Task: estimate the PBEsol+D3(BJ) result for Cd1 Hg2 S3 Se1 Zn1 (Pmm2) (remark: doubtful: it includes the strain energy of another functional's geometry).
Answer: ΔH_mix relative to Cd₂Hg₂S₃Se (Pmm2) and Zn₂Hg₂S₃Se (Pmm2) 2.220 meV atom⁻¹

Task: estimate the PBEsol result for C substituting for N (site 1 of 2) in beta-Si3N4 (P63/m) (1 in 24).
Answer: lattice parameter a 7.668 Å, c 2.905 Å, average distance from the dopant site to its 3 nearest neighbors 1.809 Å and change in average atomic volume 0.950 %

Q: What does PBE give for a (100) slab of Hf1 O4 W1 (Pmn2₁) (6.1 Å film)?
A: The electron affinity (EA) is 3.39 eV.

Task: estimate the TPSS result for Mg3 O4 Zn1 (P3m1).
Answer: calculated min. direct gap 2.243 eV

Task: estimate the PBE result for As1 Ga1 In1 N1 (P3m1) (remark: without LO-TO splitting).
Answer: highest phonon wavenumber at q = 0 (without LO–TO splitting) 466 cm^-1

Task: estimate the PBEsol result for a film, in (101) orientation, of mercury (about 12 Å thick, with Zn for the outermost Hg).
Answer: average nearest-neighbor distance ⟨d_NN⟩ 2.911 Å, thickness between the outermost atoms 9.075 Å and shortest interatomic distance between a substituted site and the remainder of the film 2.862 Å

Q: What does PBE+D4 give for a (11-20) slab of Ba1 Mg2 P2 (P-3m1) (8.8 Å film)?
A: The electron affinity (EA) is 2.71 eV.

Task: estimate the AM05 result for a (100) slab of Co1 Hf1 Ni1 Si2 (I-4m2) (5.5 Å film).
Answer: calculated VBM–CBM gap 0.00 eV

Q: What does r2SCAN give for W2PtCuAl8 (P4/mmm)?
A: The lattice parameter a is 6.184 Å and the c is 5.623 Å.

Q: What does r2SCAN give for a (001) slab of G-phase MnAl₁₂ (7.4 Å film)?
A: The calculated VBM–CBM gap is 0.00 eV.

Task: estimate the PET-OMat-S (machine-learned potential) result for the neutral In vacancy (next to 3 P and 1 Sb) in In2 P1 Sb1 (P3m1) (36-atom cell, from the pure elements).
Answer: energy of formation 2.64 eV

Task: estimate the PBE result for a (110) slab of zirconium titanate (Pmc2₁) (10.7 Å film).
Answer: electron affinity (EA) 4.17 eV

Task: estimate the PBE result for CaPd2As2 (I4/mmm).
Answer: average DOS within approximately ±0.2 eV of the Fermi level 0.391 states/eV per atom

Q: What does HSE06 give for CsSbO3 (Pm-3m)?
A: The calculated VBM–CBM gap is 0.00 eV.

Task: estimate the PBE+D3 result for Al7 As2 P3 Sb2 (P1) (remark: doubtful: it includes the strain energy of another functional's geometry).
Answer: ΔH_mix relative to Al₇P₃As₄ (C2) and Al₇P₃Sb₄ (C2) 8.883 meV atom⁻¹

Task: estimate the PBE+D3(BJ) result for a N substitutional on S in 1T-niobium disulfide (under +1% of biaxial strain in the (0001) plane, 1 in 18).
Answer: average DOS within approximately ±0.4 eV of the Fermi level 0.493 states/eV per atom

Task: estimate the PBEsol result for Cr substituting for Fe in MnFeNi (P3m1) (25% Cr).
Answer: average DOS within approximately ±0.4 eV of the Fermi level 1.315 states/eV per atom

Task: estimate the rSCAN result for a (010) slab of Ga1 In2 P3 (Imm2) (12.1 Å film).
Answer: calculated min. direct gap 1.472 eV

Q: What does PBE give for Cu substituting for Co in CoNi2Si6 (P-3m1) (1 in 4) (remark: doubtful)?
A: The average DOS within approximately ±0.4 eV of the Fermi level is 0.264 states/eV per atom.

Task: estimate the PBEsol result for the neutral Si vacancy (site 2 of 2) in Ge1 Pt8 Si3 (C2/m) (24-atom cell, from the pure elements).
Answer: energy of formation 3.19 eV

Task: estimate the PBE+D3(BJ) result for a nanosheet of Mo1 Te4 W1 (Pmn2₁) (1 layer).
Answer: ΔE_f -0.04 eV/atom

Q: What does HSE06@PBE give for a (11-20) slab of lithium aluminum disulfide (R3m) (7.6 Å film)?
A: The calculated VBM–CBM gap is 3.66 eV.

Task: estimate the PBEsol result for the (110) surface of Pd (Fm-3m) (9.8 Å film) (remark: doubtful: it includes the strain energy of another functional's geometry).
Answer: surface energy 1.99 J/m²
In the lab, Pd (fcc, Fm-3m) shows a mean surface energy of 2.1 J/m².

Q: What does LAK give for TlAg3Se2 (C2/m)?
A: The mean atomic volume is 26.4 Å^3/atom.